According to r2SCAN+rVV10, CsAgMgS2 [Cmme, #67] has an electron density of states mass of 0.44 m_e, an effective density of conduction states at 300 K of 7.4e+18 per cm³, a distance to the next conduction band of 0.50 eV, a hole mass of 0.79 m_e, a hole density of states mass of 2.0 m_e and an effective density of valence states at 300 K of 7.2e+19 per cm³.